Calculated properties

Compound  System  Method  Remark  sum of C atomic spin populations [electrons]  sum of N atomic spin populations [electrons]  sum of O atomic spin populations [electrons]  sum of Si atomic spin populations [electrons]
4H-SiC  interstitial N complexed with interstitial O, 4H, q = 0, S = 1/2, approx. Cs point group  DD-PBE0 on HSE06 geometries  this charge is never the stable one  0.38  0.34  0.08  0.19